DFT results

Formula	Symmetry	System	Method	Remark	Result
CrOBr2	Immm	-	r²SCAN+rVV10	-	formation enthalpy -1.25 eV/atom
CsHfF5	Cm	-	DFT-r2SCAN	-	net magnetic moment μ 0.00 Bohr magnetons per atom
ZrVSi	P4/nmm	-	DFT-PBEsol	-	electrical resistivity at 300 K 20.2 μΩ-cm
NaBaRhH4	P4/nmm	-	DFT-r2SCAN	-	ω_max(Γ) without LO-TO splitting 1808 cm⁻¹; frequency ω of the phonon with the highest infrared intensity 1460 cm⁻¹; strength of the most intense infrared absorption line normalised to the summed strength of all lines 82 %; I_IR of the most intense line 3487 km/mol per formula unit; ΣI_IR/V (all modes) 39.09 km/mol per Å³
Y2MgGa2	P4/mbm	-	DFT-r2SCAN	-	hyperbolic bandwidth 0.00 eV; chroma C* 2; perceptual lightness L* 74; minimum plasma energy over polarizations 2.85 eV; plasmonic FOM (−Re ε/Im ε) at 250 nm 0.30; power reflection coefficient at 250 nm 44 %
PrAgBr4	P3	-	DFT-HSE06	4f levels left out	calculated direct band gap 4.13 eV
LiMg2Sn2	I4/mmm	wavelength: 300, thickness: 10	PBE, from the optical spectrum	-	intraband plasma frequency 7.46 eV
MgRhH	P4/mmm	-	r²SCAN+rVV10	-	formation enthalpy -0.46 eV/atom
CaHgCl4	P21/c	-	r²SCAN+rVV10	-	net magnetic moment μ 0.00 Bohr magnetons per atom
pyrite-type PtP2	-	-	DFT-r2SCAN	-	ω_max(Γ) without LO-TO splitting 508 cm⁻¹; frequency of the lowest-lying optical mode 129 cm⁻¹; RMS phonon frequency 327 cm⁻¹
MgCuIn	F-43m	-	DFT-r2SCAN	-	minimum plasma energy over polarizations 8.10 eV; integrated solar absorptance A_sol of an optically flat surface 20 %; plasmonic FOM (−Re ε/Im ε) at 250 nm 1.63; power reflection coefficient at 250 nm 67 %; luminous transmittance in daylight (10 nm film) 60 %
La2Cu2Pb	P4/mbm	-	DFT-r2SCAN	-	formation enthalpy -0.40 eV/atom